DFT results

| Formula | Case | Method | Remark | C_Q(¹⁷O) [MHz] |
|---|---|---|---|---|
| a-InGaZnO₄ at a low density of 5.53 g/cm³ | O atom (bonded to 1 Ga and 2 Zn; 3.32 Å from the defect) at interstitial H (charge +1; as a hydroxyl; nearest metals Zn at 2.3 Å, Ga at 2.5 Å, In at 2.6 Å, Zn at 2.8 Å and In at 2.9 Å) | HSE06 on r²SCAN geometries | such values missed their lab check; a learned potential made the glass | 4.98 |